Calculated properties

compound; system; theory; remark; result
bare (100) face of TiN; "reaction [C5H7N2]* + Ru(tmm)(CO)3 → [C5H7N2]Ru(tmm)(CO)2* + CO (Ru(tmm)(CO)3 = tricarbonyl(trimethylenemethane)ruthenium) at a full inhibitor layer of 1,3-dimethylimidazol-2-ylidene (bound by IMe → C5H7N2* + ½ H2; 3.4 per nm²), 1.78 nm² periodic slab, gas held at 10 Pa"; transition-state theory on rev-vdW-DF2//r2SCAN+rVV10; "not checked against measurements; from a constrained structure, not a true saddle; its electronic state is in doubt; the final products' energy is unknown; with estimated vibrations"; "base-10 logarithm of the per-site net rate in s⁻¹ at 150 °C, assuming no competing reactions -44.8; base-10 logarithm of the per-site net rate in s⁻¹ at 250 °C, assuming no competing reactions -36.7; base-10 logarithm of the per-site net rate in s⁻¹ at 350 °C, assuming no competing reactions -31.2"
bare Si₀.₅Ge₀.₅(100) in the p(2×2) buckled-dimer reconstruction; Si3H8 adsorbed, 1.22 nm² periodic slab, gas held at 10 Pa; transition-state theory on optB88-vdW//r2SCAN+rVV10; "not checked against measurements; one random arrangement of the alloy"; log₁₀ of the equilibrium fractional surface coverage of the undissociated molecule at 250 °C, reactions excluded -5.4
pristine W(110); "reaction Ru(EtCp)2 → Ru(EtCp)* + EtCp* (Ru(EtCp)2 = bis(ethylcyclopentadienyl)ruthenium) at a full inhibitor layer of butanethiol (bound by BuSH → C4H9S* + ½ H2; 6.1 per nm²), less one molecule per cell,, 1.48 nm² periodic slab, gas held at 10 Pa"; transition-state theory on rev-vdW-DF2//r2SCAN+rVV10; "not checked against measurements; a structure isn't fully relaxed; from a constrained structure, not a true saddle; the reference layer relaxed to a lower form; with estimated vibrations"; log k (base 10, k in s⁻¹) for the surface reaction from the adsorbed state at 250 °C -34.0
non-crystalline Si₃N₄ with 4.3 surface NH₂ and 4.3 surface NH per square nanometer; reaction N-H* + Mn(EtCp)2 → N-Mn(EtCp)* + EtCpH (Mn(EtCp)2 = bis(ethylcyclopentadienyl)manganese), A = 1.16 nm² per cell; HSE06-D3(BJ)//r2SCAN+rVV10; "r2SCAN+rVV10 missed its lab check on barriers; its edge-sharing tetrahedra may be unusually reactive; one patch of a glass that a learned potential made; the gas's spin state is unsure; the slab has a lower form"; ETS relative to the separated reactants -0.81 eV
pristine Ru(0001); "reaction C5H9O2* + H2 → tBuCOOH + H* at a full inhibitor layer of pivalic acid (bound by tBuCOOH → C5H9O2* + ½ H2; 3.8 per nm²), A = 1.57 nm² per cell"; RPBE//r2SCAN+rVV10; "r2SCAN+rVV10 missed its lab check on layers' densities and losses; a bond of the adsorbed molecule is much longer than in the gas"; ETS − EIS, with the adsorbed state as initial state (IS) 0.56 eV
H-terminated Si(100)-(2×1), one H per surface dimer atom; "reaction Hf(MeCp)2Me(OMe) → Hf(MeCp)2(OMe)* + Me* (opening one of the surface's Si-Si bonds; Hf(MeCp)2Me(OMe) = methoxo(methyl)bis(methylcyclopentadienyl)hafnium), 1.18 nm² periodic slab, gas held at 10 Pa"; transition-state theory on HSE06-D3(BJ)//r2SCAN+rVV10; "r2SCAN+rVV10 missed its lab check on sticking probabilities; from a constrained structure, not a true saddle; with estimated vibrations"; log k (base 10, k in s⁻¹) for the surface reaction from the adsorbed state at 250 °C -2.1
OH-terminated amorphous SiO₂ (4.1 OH nm⁻²); "reaction O-[C3H9Si]* + Co(iPr-amd)2 → O-Co(iPr-amd)* + [C3H9Si]iPr-amd (Co(iPr-amd)2 = bis(N,N'-diisopropylacetamidinato)cobalt) at a full inhibitor layer of (dimethylamino)trimethylsilane (bound by SiMe3(NMe2) + H* → SiC3H9* + C2H7N; 2.8 per nm²), A = 1.45 nm² per cell"; optB88-vdW//r2SCAN+rVV10; "not checked against measurements; a higher saddle may lie on the way; from a constrained structure, not a true saddle; one patch of a glass that a learned potential made; the slab has a lower form"; "ETS relative to the separated reactants 1.78 eV; ETS − EIS, with the adsorbed state as initial state (IS) 2.95 eV"
OH-terminated amorphous Al₂O₃ (7.2 OH nm⁻²); "H2 adsorbed on a full inhibitor layer of 1-octanethiol (bound by OctSH + OH* → C8H17S* + H2O; 4.5 per nm²), 1.11 nm² periodic slab, gas held at 10 Pa"; transition-state theory on rev-vdW-DF2//r2SCAN+rVV10; "r2SCAN+rVV10 missed its lab check on layers' densities and losses; one patch of a glass that a learned potential made; the slab has a lower form"; log₁₀ of the equilibrium fractional surface coverage of the undissociated molecule at 250 °C, reactions excluded -9.3
OH-terminated amorphous HfO₂ (6.7 OH nm⁻²); "reaction O-H* + HfCpCl3 → O-Hf(C5H5)Cl2* + HCl (HfCpCl3 = trichloro(cyclopentadienyl)hafnium) at a full inhibitor layer of acetic acid (bound by AcOH + OH* → C2H3O2* + H2O; 6.7 per nm²), less one molecule per cell,, 1.19 nm² periodic slab, gas held at 10 Pa"; transition-state theory on optB88-vdW//r2SCAN+rVV10; "not checked against measurements; a surface atom is drawn up, over an unknown barrier; from a constrained structure, not a true saddle; one patch of a glass that a learned potential made; with estimated vibrations"; log k (base 10, k in s⁻¹) for the surface reaction from the adsorbed state at 250 °C -10.6
pristine Cu(111); reaction Ir(MeCp)(chd) → Ir(chd)* + MeCp* (Ir(MeCp)(chd) = (1,3-cyclohexadiene)(methylcyclopentadienyl)iridium), A = 0.88 nm² per cell; optB88-vdW//r2SCAN+rVV10; not checked against measurements; reaction energy from the separated reactants to the adsorbed products, with the surface annealed -1.16 eV
pristine Pt(111); "reaction HfCl4 → HfCl3* + Cl* at a full inhibitor layer of butylphosphonic acid (bound by BuPO3H2 → PC4H10O3* + ½ H2; 4.8 per nm²), less one molecule per cell,, A = 1.67 nm² per cell"; r2SCAN+rVV10; "not checked against measurements; the reference layer relaxed to a lower form"; adsorbed-product state energy with respect to the isolated reactants -2.38 eV
hydroxylated monoclinic ZrO2(-111), with 4.5 bridging OH per nm²; "reaction MoCl5 → MoCl4* + Cl* at a full inhibitor layer of trimethoxy(propyl)silane (bound by Si(nPr)(OMe)3 + H* → SiC5H13O2* + CH4O; 2.3 per nm²), less one molecule per cell,, 1.33 nm² cell"; rev-vdW-DF2//r2SCAN+rVV10; "not checked against measurements; in the adsorbed product the ligand only bridges to the surface; other bonds change too"; adsorbed-product state energy with respect to the isolated reactants -2.73 eV
distorted cubic TaN(100), bare; "reaction SiMe3(NMe2) → C5H14NSi* + H* (by C-H scission, on the surface's metal atoms; SiMe3(NMe2) = (dimethylamino)trimethylsilane), A = 1.54 nm² per cell"; rev-vdW-DF2//r2SCAN+rVV10; "not checked against measurements; a structure isn't fully relaxed; its electronic state is in doubt; the ideal slab's distortion is peculiar to this cell"; adsorbed-product state energy with respect to the isolated reactants -2.15 eV
amorphous MoO3 with 4.1 OH per nm² (a model of molybdenum's native oxide); "MoCl5 adsorbed on a full inhibitor layer of bis(dimethylamino)dimethylsilane (bound by SiMe2(NMe2)2 + H* → SiC4H12N* + C2H7N; 2.0 per nm²), 1.46 nm² cell, gas at 10 Pa"; transition-state theory on optB88-vdW//r2SCAN+rVV10; "not checked against measurements; a structure isn't fully relaxed; one patch of a glass that a learned potential made; with estimated vibrations"; log₁₀ of the equilibrium fractional surface coverage of the undissociated molecule at 400 °C, reactions excluded -7.9
bare CoSi2(111), ending in a Si-Co-Si trilayer; reaction MoF6 → MoF5* + F*, 1.10 nm² cell; optB88-vdW//r2SCAN+rVV10; "not checked against measurements; a structure isn't fully relaxed; other bonds change too"; adsorbed-product state energy with respect to the isolated reactants -2.44 eV
a-TiO₂, 4.1 OH·nm⁻², with O-Ru(C₅H₅)(CO)₂* from CpRu(CO)2Et (O-H* + RuCpEt(CO)2 → O-Ru(C₅H₅)(CO)₂* + C₂H₆); reaction Ru(C5H5)(CO)2* + H2 → RuH(CO)2* + CpH, 1.46 nm² periodic slab, gas held at 10 Pa; transition-state theory on optB88-vdW//r2SCAN+rVV10; "not checked against measurements; one patch of a glass that a learned potential made; with estimated vibrations"; "base-10 logarithm of the per-site net rate in s⁻¹ at 150 °C, assuming no competing reactions -22.1; base-10 logarithm of the per-site net rate in s⁻¹ at 250 °C, assuming no competing reactions -17.2; base-10 logarithm of the per-site net rate in s⁻¹ at 350 °C, assuming no competing reactions -14.1; base-10 logarithm of the per-site net rate in s⁻¹ at 450 °C, assuming no competing reactions -11.5"
OH-terminated wz-CoO(0001), 5.7 bridge-bonded OH per nm², a model for cobalt's native oxide; Hf(NO3)4 adsorbed, 1.40 nm² periodic slab, gas held at 10 Pa; transition-state theory on optB88-vdW//r2SCAN+rVV10; "not checked against measurements; includes a rearrangement of the surface; the adsorbed molecule has a nearly broken bond; this method nearly closes the oxide's gap"; log₁₀ of the equilibrium fractional surface coverage of the undissociated molecule at 250 °C, reactions excluded 0.0
H-Ge(100) (2×1, singly terminated dimer atoms) relative to a-SiO₂ at a surface OH coverage of 4.1 nm⁻²; initial uptake of SiCl4 with no inhibitor, precursor pressure at the surface 10 Pa; transition-state theory on r2SCAN+rVV10 (no better than guessing on published processes); "this method missed its lab check on sticking probabilities; first steps on ideal surfaces, not a film's selectivity; one patch of a glass that a learned potential made; the limits are for a further step that takes 1 s or no time; the reference surface relaxed to a lower form; the slab has a lower form; this approach missed its lab check on selectivity"; "lower bound on log10 of the ratio of the uptake rate on H-terminated Ge to that on SiO₂ at 400 °C -6.1; lower bound on log10 of the ratio of the uptake rate on H-terminated Ge to that on SiO₂ at 500 °C -5.2; lower bound on log10 of the ratio of the uptake rate on H-terminated Ge to that on SiO₂ at 600 °C -4.5; upper limit of log10 selectivity (ratio of uptake rates) for H-terminated Ge over SiO₂ at 400 °C -4.2; upper limit of log10 selectivity (ratio of uptake rates) for H-terminated Ge over SiO₂ at 500 °C -3.5; upper limit of log10 selectivity (ratio of uptake rates) for H-terminated Ge over SiO₂ at 600 °C -3.0"
bare C54-phase TiSi₂(001); "reaction Hf(NMe2)4 → C8H23HfN4* + H* (by C-H scission; Hf(NMe2)4 = tetrakis(dimethylamido)hafnium) at a full inhibitor layer of butylphosphonic acid (bound by BuPO3H2 → PC4H10O3* + H*; 3.8 per nm²), 1.57 nm² periodic slab, gas held at 10 Pa"; transition-state theory on optB88-vdW//r2SCAN+rVV10; "not checked against measurements; an unconfirmed saddle; the slab has a lower form; with estimated vibrations"; log k (base 10, k in s⁻¹) for the surface reaction from the adsorbed state at 250 °C -6.2
bare (010) surface plane of NiSi (Pnma indexing, shortest cell edge along b); "MoO2Cl2 adsorbed on a full inhibitor layer of aniline (bound by aniline → C6H6N* + H*; 2.7 per nm²), A = 1.13 nm² per cell"; optB88-vdW//r2SCAN+rVV10; "not checked against measurements; the slab has a lower form"; adsorption energy of the intact molecule, negative when bound -2.71 eV